Calculated properties

With r2SCAN ΔSCF on r2SCAN+rVV10 geometries, we obtain for an O atom (in CHNiO2; bonded to C and Ni; one of 2 alike) of the adsorbed product of the step O-Ni(C5H5)* + HCOOH → O-Ni(O2CH)* + CpH (earlier: NiCp2 binds at O-H and loses Cp as CpH) on α-cristobalite SiO2(101) with 4.9 single silanols per nm² (coverage 0.61 per nm²) (remark: not checked against measurements; the product may have lower forms) an O 1s binding energy minus that of O bonded to C in gaseous HCOOH of -0.81 eV, an initial-state term of ΔE_B(O 1s) relative to O attached to C in HCOOH gas of 0.71 eV and a final-state relaxation contribution to the O 1s chemical shift from oxygen bonded to carbon in the free HCOOH molecule of -1.52 eV.
With HSE06 ΔSCF, we obtain for an O atom (bonded to 1 W at 1.82 Å, 1 Ga at 1.94 Å and 1 In at 2.40 Å; bonded to the added W; 2.5 Å into the amorphous InGaZnO4 from the interface) at W on Ga's site with added F (charge +2; at the interface) in a stack of amorphous Al2O3/amorphous InGaZnO4 heterostructure (remark: atoms' shifts narrowly missed their lab check; one small model of the interface; includes a wider rearrangement of the stack; atoms move off their sites) an O 1s core-level shift relative to the same atom in the defect-free structure of 1.65 eV.
With RPBE ΔSCF on r2SCAN+rVV10 geometries, we obtain for an O atom (in OH; bonded to H, and to 2 Pd of the surface; donating an H bond to O) of reacted H2O2 (split into 2 × OH (on Pd)) on bare Pd(111) surface (adsorption density 0.95 nm⁻²) (remark: not checked against measurements; other products may be lower) an O 1s CLS (ref. O bonded to H and O in gaseous H2O2, work function of the adsorbate-free surface added) of -6.14 eV.
With r2SCAN ΔSCF, we obtain for an O atom (of a hydroxyl; neighbours Zn at 2.08 Å (which has 5 O), In at 2.17 Å (6 O), In at 2.32 Å (6 O); H at 0.981 Å; 0.98 Å from the defect) at interstitial H (charge -1; as a hydroxyl; nearest metals In at 2.2 Å, In at 2.5 Å, Zn at 2.5 Å, In at 2.9 Å and Zn at 3.2 Å) in indium zinc oxide (amorphous, 2 In per 1 Zn) (remark: a learned potential made the glass; it may ionize in a larger cell; metals trap two of the electrons, and in HSE06 such forms are almost never as stable as charge +1; without the cell's charged background, about 0.2 eV higher per unit of positive charge) a XPS chemical shift ΔE_b of the O 1s level relative to its mean in the defect-free film of 1.17 eV.
With PBEsol ΔSCF on r2SCAN+rVV10 geometries, we obtain for an O atom (bonded to C, and to Hf of the surface) of intact adsorbed HCOOH on hydroxylated m-HfO2(-111) surface with terminal OH, bridging OH and H2O coverages of 2.3, 2.3 and 2.3 nm⁻² (adsorption density 0.76 nm⁻²) (remark: not checked against measurements; at best metastable, as a reacted form is lower) an O 1s binding energy minus that of O bonded to C in gaseous HCOOH of -1.57 eV.
With LAK ΔSCF on r2SCAN geometries, we obtain for the O atom (of those within 4 Å) whose 1s level changes most at interstitial H (charge -1) in a-InGaZnO (In:Ga:Zn = 2:1:1) (remark: not checked against measurements; a learned potential made the glass; without the cell's charged background, about 0.2 eV higher per unit of positive charge; some sites aren't minima in HSE06; some sites include a lasting rearrangement of the glass; most sites probably have a lower form) an average O 1s binding energy shift of 32 sites with respect to the O average in the defect-free film of -0.40 eV, a shift in O 1s core-electron binding energy (ΔCEBE) from the O average of the film without defects, minimum of 32 sites of -0.99 eV, an O 1s core-level shift (CLS) from the mean O 1s BE of the defect-free film, maximum across 32 sites of 0.54 eV and an O 1s core-level binding energy shift relative to the O average in the defect-free film, averaged over the 6 sites bonded to 2 In and 1 Zn of -0.74 eV.
With HSE06 ΔSCF, we obtain for an O atom (bonded to 4 Zr at 2.19 to 2.36 Å; 4.5 Å from the defect's centre; 5.4 Å into the amorphous ZrO2 from the other interface) at an O vacancy (charge +2; 5.6 Å into the amorphous ZrO2 from the interface) in a stack of amorphous ZrO2/amorphous Al2O3 heterostructure (remark: atoms' shifts narrowly missed their lab check; one small model of the interface; includes a wider rearrangement of the stack) an O 1s binding energy shift relative to the average inside the defect-free amorphous ZrO2 of 0.23 eV.
With PBEsol ΔSCF on HSE06 geometries, we obtain for an O atom (bonded to 3 Al at 1.82 to 2.11 Å; 4.7 Å from the defect's centre; 6.7 Å into the amorphous Al2O3 from the interface) at an O vacancy (charge +2; 3.8 Å into the amorphous Al2O3 from the interface) in a stack of Al2O3 on Si(001) (remark: atoms' shifts narrowly missed their lab check; one small model of the interface; includes a wider rearrangement of the stack; an unsure alignment; a final state kept from drawing electrons into an empty level) an O 1s binding energy shift relative to the average inside the defect-free amorphous Al2O3 of 0.89 eV, an initial-state contribution to the O 1s core-level shift relative to the mean line position inside defect-free amorphous Al2O3 of 1.24 eV and a ΔBE(O 1s), final-state component, w.r.t. avg. BE inside defect-free a-Al2O3 of -0.35 eV.